First-principles data

triclinic C₂₁H₁₅BrO (P1̄, #2) by r²SCAN+rVV10 -> electrons per atom (filled shells, Br 4p) 5.0, band centre from the valence band top (filled shells, Br 4p) -2.61 eV
SrAgAl (Pnma) by r2SCAN meta-GGA -> electrons per atom (filled shells, Ag 4d) 9.8, band centre from the Fermi level (filled shells, Ag 4d) -5.35 eV, electrons per atom (filled shells, Al 3p) 2.8, band centre from the Fermi level (filled shells, Al 3p) -2.02 eV